DFT results

| Crystal | Symmetry | lab value | Functional | Remark | Result |
|---|---|---|---|---|---|
| Re2BeAl | P4mm | - | r2SCAN | - | density 13.04 g/cm^3; energy relative to competing phases 87 meV/atom; energy of cohesion 5.89 eV atom⁻¹; electronic density of states at the Fermi level N(E$_F$) 0.33 per eV per atom |
| NaDyTi2O6 | Pmc21 | - | HSE06 | 4f levels left out | theoretical smallest direct gap 4.58 eV |
| PbPd2Te6 | P-3m1 | - | r2SCAN | - | magnetic moment per atom 0.00 μB/atom |
| RaHBr | Pnma | - | r2SCAN | - | density 6.21 g/cm^3; energy relative to competing phases 29 meV/atom; energy of cohesion 3.28 eV atom⁻¹ |
| sulvanite (Cu$_3$VS$_4$) | - | density = 3.86 g/cm³ (sulvanite) | r²SCAN+rVV10 | - | density 4.04 g/cm^3; energy relative to competing phases -98 meV/atom; energy of cohesion 4.40 eV atom⁻¹ |
| HfHgBi | P4/nmm, tetragonal | - | PBEsol | - | ω$_{ln}$ 9.0 meV; λ × mean-squared phonon energy 24 meV² |
| Li$_2$BeCl$_4$ | R$\bar{3}$, rhombohedral | - | r2SCAN | - | density 1.72 g/cm^3; energy relative to competing phases 24 meV/atom; energy of cohesion 3.61 eV atom⁻¹ |
| Pt$_5$SiSb | P4/mmm, tetragonal | - | r2SCAN | - | magnetic moment per atom 0.00 μB/atom |